First-principles data

VSi3C4 in P3m1, on the lattice of NbSi3C4; r2SCAN meta-GGA; density of states within about 0.2 eV of the Fermi energy 0.165 states/eV per atom; spin polarization near the Fermi level 65.79 %; highest spin magnetic moment among all atomic sites 0.969 Bohr magnetons
Hf3Zr2C5 in R-3m, +1% [0001] uniaxial strain; SCAN; density of states within about 0.2 eV of the Fermi energy 0.129 states/eV per atom
Ge2C3 in R-3m, at a pressure of 1.5 GPa; GFN1-xTB (tight binding); density of states within about 0.2 eV of the Fermi energy 0.192 states/eV per atom
NaCl-type InP; DFT (PBE); density of states within about 0.2 eV of the Fermi energy 0.556 states/eV per atom; average vF 7.030 10⁵ m/s; polycrystalline shear modulus in the Voigt-Reuss-Hill approximation 36.55 GPa; E_VRH 94.28 GPa; energy difference ΔE with respect to the wurtzite phase 240.7 meV/atom [experimental value: InP (F-43m): shear modulus = 33 GPa, Young's modulus = 89 GPa]
PbReS2Se2 in P3m1, at a pressure of 6 GPa; DFT (PBEsol); density of states within about 0.2 eV of the Fermi energy 0.873 states/eV per atom
Sb2GaP2As in P3m1; PBE+D3(BJ); density of states within about 0.2 eV of the Fermi energy 0.251 states/eV per atom
Ca2TaPbO6 in P4/mmm, at a pressure of 2.5 GPa; r2SCAN+rVV10; density of states within about 0.2 eV of the Fermi energy 0.051 states/eV per atom
Pb2Ir2O5 in P4/mmm; DFT (PBE); density of states within about 0.2 eV of the Fermi energy 0.603 states/eV per atom; spin polarization near the Fermi level -18.92 %; highest spin magnetic moment among all atomic sites 0.681 Bohr magnetons
Mn3Fe3Sn2 in P-6m2; DFT (PBE); density of states within about 0.2 eV of the Fermi energy 0.742 states/eV per atom; spin polarization near the Fermi level 29.86 %; highest spin magnetic moment among all atomic sites 1.870 Bohr magnetons
Zr3CN2 in P-3m1, +1.5% uniaxial strain along [1-100]; DFT (PBE); density of states within about 0.2 eV of the Fermi energy 0.297 states/eV per atom
hexagonal Ni2In; r2SCAN meta-GGA (remark: doubtful); density of states within about 0.2 eV of the Fermi energy 0.589 states/eV per atom
Co3NiTi2 in Amm2, constrained to the Co3NiIn2 lattice; DFT (PBEsol); density of states within about 0.2 eV of the Fermi energy 1.250 states/eV per atom; spin polarization near the Fermi level -47.05 %; highest spin magnetic moment among all atomic sites 0.969 Bohr magnetons
Ti2P4Se in P-6m2; DFT-LDA; density of states within about 0.2 eV of the Fermi energy 0.615 states/eV per atom
ZrSeTe in P63mc; rev-vdW-DF2 (remark: doubtful); density of states within about 0.2 eV of the Fermi energy 0.195 states/eV per atom
Mo2Ni in Fm-3m, at a pressure of 3 GPa; r2SCAN meta-GGA; density of states within about 0.2 eV of the Fermi energy 1.203 states/eV per atom; average vF 3.627 10⁵ m/s
LaY in R3m, biaxial ε∥ = -1.5%, (0001) plane; AM05; density of states within about 0.2 eV of the Fermi energy 1.530 states/eV per atom
CoPd5Br2, atomically thin sheet; r2SCAN meta-GGA; density of states within about 0.2 eV of the Fermi energy 0.805 states/eV per atom; spin polarization near the Fermi level -47.23 %; highest spin magnetic moment among all atomic sites 2.456 Bohr magnetons
CoCu3Al3 in Imm2; DFT (PBEsol); density of states within about 0.2 eV of the Fermi energy 0.392 states/eV per atom
Ti3Mn3InSb in Amm2, +1.6% biaxial strain in the (001) plane; DFT (PBEsol) (remark: doubtful); density of states within about 0.2 eV of the Fermi energy 0.843 states/eV per atom; spin polarization near the Fermi level -13.27 %; highest spin magnetic moment among all atomic sites 2.526 Bohr magnetons; strain-induced change in total energy 4.687 meV/atom; mean in-plane normal stress in the tension-positive convention 3.239 GPa
Au7Cu3 in C2, biaxial ε∥ = +3%, (100) plane; DFT (PBE) (remark: doubtful: the k-mesh, or the interpolation on it, may be too coarse); density of states within about 0.2 eV of the Fermi energy 0.348 states/eV per atom
SbNbBi2F2 in P-6m2; DFT-LDA; density of states within about 0.2 eV of the Fermi energy 0.438 states/eV per atom
InGa2Sb2As in P3m1, biaxial ε∥ = +0.5%, (11-20) plane; DFT (PBE); density of states within about 0.2 eV of the Fermi energy 0.070 states/eV per atom
2H-Ag; r2SCAN meta-GGA; density of states within about 0.2 eV of the Fermi energy 0.274 states/eV per atom; average vF 13.94 10⁵ m/s
rhombohedral Sb, +1.5% [11-20] uniaxial strain; DFT (PBE) (remark: doubtful); density of states within about 0.2 eV of the Fermi energy 0.065 states/eV per atom
Al2AsSb in Cm; r2SCAN meta-GGA; density of states within about 0.2 eV of the Fermi energy 0.339 states/eV per atom
Ti2PtPdSi4 in Pm, -1% [010] uniaxial strain; rev-vdW-DF2; density of states within about 0.2 eV of the Fermi energy 0.419 states/eV per atom
W4CoNi in R-3m; DFT (PBEsol); density of states within about 0.2 eV of the Fermi energy 1.092 states/eV per atom; spin polarization near the Fermi level -4.79 %; highest spin magnetic moment among all atomic sites 0.621 Bohr magnetons
HfZr2TiSi4 in Pm; DFT (PBE); density of states within about 0.2 eV of the Fermi energy 0.266 states/eV per atom
PtCo3SiS2 in R-3m; DFT-LDA; density of states within about 0.2 eV of the Fermi energy 1.151 states/eV per atom; spin polarization near the Fermi level 0.25 %; highest spin magnetic moment among all atomic sites 0.357 Bohr magnetons
HfTe2 in P-3m1; PBE+D3(BJ); density of states within about 0.2 eV of the Fermi energy 0.296 states/eV per atom; average vF 5.088 10⁵ m/s
FeRhPtAl in Pmmm, +2% [010] uniaxial strain; DFT (PBEsol); density of states within about 0.2 eV of the Fermi energy 0.817 states/eV per atom; average vF 2.818 10⁵ m/s; spin polarization near the Fermi level -74.33 %; highest spin magnetic moment among all atomic sites 2.998 Bohr magnetons; strain-induced change in total energy 2.758 meV/atom; longitudinal stress in uniaxial tension (+) or compression (−) 3.514 GPa
MnSnSe3 in R3, spins alternating (0001) planes; DFT (PBE); density of states within about 0.2 eV of the Fermi energy 0.411 states/eV per atom; spin polarization near the Fermi level -30.34 %; highest spin magnetic moment among all atomic sites 4.043 Bohr magnetons; energy relative to the FM-initialized state 47.65 meV per Mn atom